Simulation summary

When gaseous YCl2(NHtBu) (name: (tert-butylamido)dichloroyttrium) is calculated with CCSD(T)//ωB97X-D3(BJ) (remark: not checked against measurements), the vertical IP is 8.91 eV, the adiabatic ionization potential with rearrangement of the cation is 8.11 eV, the vertical electron affinity is 0.89 eV, the adiabatic electron affinity E_ea is 1.07 eV and the VDE (anion) is 1.42 eV.
We ran HSE06 on r²SCAN geometries on As on In's site at the In core of the 90° Shockley partial in InP (F-43m) (Burgers vector 1/6⟨112⟩, line along ⟨110⟩, glide plane (111), core structure: glide set, with the double-period reconstruction, one defect per 16.7 Å of line) (remark: the same calculation in r2SCAN missed its lab check in Si) and found that its defect–dislocation interaction energy at defect charge q = 0, with attraction counted as positive is 1.31 eV.
When an ordered monolayer of the phosphonic acid C10H6F17O3P (R-PO(OH)2 → RPO3H* + ½ H2, R = 1H,1H,2H,2H-perfluorodecyl) on (111) face of bare iridium (3.14 molecules per nm², 2 per cell) is calculated with rev-vdW-DF2 (remark: not checked against measurements), the work function Φ of the uncoated substrate is 5.79 eV.
We ran LAK on r²SCAN geometries on an O atom (bonded to 2 In and 1 Zn; to 3 In and 1 Zn without the defect; 3.35 Å from the defect) at an O vacancy (charge 0; the missing O was bonded to 2 In, 1 Ga and 1 Zn; nearest metals Zn at 1.5 Å, Ga at 1.6 Å, In at 2.7 Å, In at 2.7 Å and Zn at 3.2 Å) in a-In–Ga–Zn–O with cation ratio In:Ga:Zn = 2:1:2 (remark: such values missed their lab check; a learned potential made the glass) and found that its ¹⁷O quadrupole coupling C_Q (eQV_zz/h) is 4.61 MHz.
When interstitial Au in 4H-SiC (P63mc) (4H polytype, charge +2, spin 1/2, about Cs symmetry, nucleus: Au with 4 C at 2.04 to 2.38 Å and 1 Si at 2.31 Å, part of the defect, 2.1 Å from the atom with the most spin) is calculated with HSE06 (remark: transition-metal guests' couplings missed their lab check; rough, as it's sensitive to the k-mesh; the orbital term is left out, and may be large), the isotropic HFCC of gold-197 is -25.9 MHz and the axial hyperfine constant b of the ¹⁹⁷Au nucleus (where A∥ = a + 2b) is 22.3 MHz.
When a shorted capacitor of polar (Pca21) Hf0.5Zr0.5O2 (001) between Ti-ended TiN(111) electrodes (8 cation planes thick, ordered alloy, at +1% biaxial strain, rock-salt TiN strained to fit the film, abrupt single-domain model, polarization counted from cubic fluorite, at the interface that the polarization points toward) is calculated with r²SCAN+rVV10 (remark: not checked against measurements; the film reconstructed here), the density of atomic contacts across the interface between film-side O and electrode-side Ti is 19.8 per nm², the min. contact length (film O to electrode Ti) is 1.98 Å, the average O(film)–Ti(electrode) contact distance is 2.15 Å, the density of atomic contacts across the interface between film-side Zr and electrode-side Ti is 13.6 per nm², the min. contact length (film Zr to electrode Ti) is 2.86 Å and the average Zr(film)–Ti(electrode) contact distance is 3.33 Å.
When an O atom (bonded to 1 C at 1.48 Å and 1 Si at 1.70 Å with an angle of 119°; 2.6 Å from the defect's centre; 0.9 Å into the amorphous SiO2 from the interface) at an O vacancy (charge 0; 3.1 Å into the amorphous SiO2 from the interface) in a stack of SiO2 on 4H-SiC(11-20) is calculated with HSE06 (remark: one small model of the interface), the ground-state O partial charge from intrinsic atomic orbitals is -0.65 e.
We ran ωB97M-V//ωB97X-D3(BJ) on the formation of MoO2F and SiCl3F from MoO2F2 and SiCl3 via gas-phase abstraction (remark: this method missed its lab check on activation energies) and found that its activation enthalpy at 298 K relative to the separated reactants on the doublet surface is 1.1 kJ/mol.
When an O vacancy near the interface of amorphous La2O3 on amorphous HfO2 (2.2 Å into the amorphous HfO2 from interface 2, at a site bonded to 4 Hf) is calculated with TASK (remark: one site in one model; a metastable level in HSE06; the defect moves or rebonds away from this site; not converged with the cell's size; a lower structure may be missing; the same calculation in HSE06 missed its lab check), the thermodynamic charge-state transition energy (+2/+1) measured from the valence band top of amorphous La2O3 is 3.24 eV.
When a Ga atom (neighbours O at 1.84, 1.89, 1.91 and 1.94 Å; nearest metal Zn at 2.98 Å; 4.87 Å from the defect) at an O vacancy (charge +1; the missing O was bonded to 2 Ga and 1 Zn; nearest metals Ga at 1.9 Å, Zn at 2.5 Å, Zn at 2.9 Å, Ga at 3.2 Å and Ga at 3.5 Å) in amorphous Ga-Zn-O with Ga:Zn = 2:1 is calculated with r²SCAN (remark: not checked against measurements; a learned potential made the glass; this method's Ga and In couplings were 30 to 70% too small in two measured radicals; the isotropic part lacks core polarization; this form is never the stable one in HSE06), the isotropic hyperfine coupling a_iso of gallium-69 is 64.6 MHz, the smallest-magnitude ⁶⁹Ga A-tensor principal value is 62.2 MHz, the principal value of A(⁶⁹Ga) with the second-largest magnitude is 62.6 MHz and the principal ⁶⁹Ga hyperfine coupling constant of largest magnitude is 68.9 MHz.
When the removal of one surface atom as HfBr4(g) on initially uncovered monoclinic-phase HfO2 (-111) facet following adsorption of 10.7 HBr per square nanometre (1.31 nm² cell) is calculated with RPBE//r²SCAN+rVV10 (remark: not checked against measurements; a rebuilt layer, which a real surface needn't reach; an upper bound), the lowest-energy removal cost among the sites examined, any ligands taken off the surface is 0.09 eV.
When interstitial H near the interface of amorphous HfO2 on amorphous In2O3 (3.4 Å into the amorphous HfO2 from interface 1, bonded to 1 O at charge +1, bonded to 2 Hf at charge -1, Fermi level at the VBM of amorphous In2O3, against H2 molecules) is calculated with HISS (remark: one site in one model; not checked against measurements), the E_form(q = 0) is 2.42 eV.
We ran PBEsol ΔSCF on r²SCAN+rVV10 geometries on a C atom (in C2H5Zn; bonded to 2 H, C and Zn) of the adsorbed product of the step O-H* + ZnEt2 → O-ZnEt* + C2H6 on hydroxylated bixbyite Y2O3(111) surface with 3.1 bridging OH groups per nm² (coverage 0.52 per nm²) (remark: its lab check passed, but had no case like this; the product may have lower forms) and found that its binding energy E_b of the carbon 1s level with respect to the vacuum level of the surface without adsorbates (calibrated to one measured line) is 288.20 eV.
We ran r²SCAN on the nitrogen vacancy with an added hydrogen atom near the interface of Si3N4 deposited on the polar faces of Al0.25Ga0.75N (1.2 Å into the amorphous Si3N4 from interface 1, the metal face, (0001), of Al0.25Ga0.75N against Si3N4) (remark: one site in one model; not checked against measurements) and found that its energy released on binding a free H atom, with the defect in charge state +1 both before and after is 2.17 eV, its energy released on binding a free H atom, with the defect in charge state 0 both before and after is 2.97 eV and its H binding energy relative to the gas-phase atom (positive when bound, electron chemical potential at the Al0.25Ga0.75N CBM) is 2.63 eV.
We ran harmonic transition-state theory on r²SCAN+rVV10//rev-vdW-DF2 on the reaction Al(CH3CH(CH2)CH3)(EtCp)* → Al(CH3CH(CH2)CH3)* + (EtCp)* on Al-terminated NiAl(100) (remark: the same calculation in rev-vdW-DF2 missed its lab check on barriers; an adsorbate's ring lies on the surface, and has nearly left its metal; no saddle, as the path falls straight to the products) and found that its decadic logarithm of the forward rate coefficient in s⁻¹ at 200 °C is 12.7, its decadic logarithm of the forward rate coefficient in s⁻¹ at 300 °C is 12.8 and its decadic logarithm of the forward rate coefficient in s⁻¹ at 400 °C is 12.8.
When GaN (P63mc) with B on 1.39% of the Ga sites (6.1×10²⁰ cm⁻³) (periodic array of neutral dopants, at the undoped r2SCAN lattice, no spin-orbit coupling) is calculated with TASK on r²SCAN geometries (remark: not checked against measurements), the number of itinerant carriers in the host bands per dopant is 0.00.